Simulation summary

Formula & Symmetry & Case & experimental value & Functional & Remark & Result \\
\hline
InGaO3 & R-3 & (0001) surface, 18.6 Å film & - & PBE+D3 & doubtful: it includes the strain energy of another functional's geometry & γ$_{surf}$ 1.44 J/m2 \\
(100)-oriented AlGa$_4$P$_5$ surface & I$\bar{4}$ & slab thickness = 17.4 Å & - & DFT-PBE & - & ⟨d$_{NN}$⟩ 2.380 angstrom; slab thickness d between the centres of the outermost atoms 17.66 angstrom; min. internuclear distance 2.286 angstrom \\
SnGe & P3m1 & Pb substituting for Ge (site 1 of 3), 1 in 12 & - & DFT-PBE & - & mean density of states in a window of roughly ±0.4 eV centred on E$_F$ 0.154 states/eV per atom \\
Bi$_2$InTl & Pmma & $\mathrm{Mg_{In}}$ defect, 25% Mg doping & - & MS2 & - & mean density of states in a window of roughly ±0.4 eV centred on E$_F$ 0.495 states/eV per atom \\
HfGeO$_4$ & Cmmm & $\mathrm{V_{Ge}}^{0}$ defect, 24-site supercell, all Δμ = 0 relative to the elemental phases & - & vdW-DF-cx & doubtful: it includes the strain energy of another functional's geometry & energy of formation 10.20 eV \\
HgMgTe$_2$ & R3m & $\mathrm{V_{Mg}}^{0}$ defect, 28-site supercell, all Δμ = 0 relative to the elemental phases & - & LAK & doubtful: it includes the strain energy of another functional's geometry & energy of formation 3.45 eV \\
HfZrO4 & P21/m & (010) surface, 5.4 Å film & - & DFT-PBE & doubtful: it includes the strain energy of another functional's geometry & γ$_{surf}$ 1.65 J/m2 \\
(010)-oriented Al$_3$Ni surface & C2/m & slab thickness = 8.3 Å & bulk Al3Ni (Pnma): band gap 0 eV (metallic, no gap) & rev-vdW-DF2 & - & calculated band gap 0.00 eV \\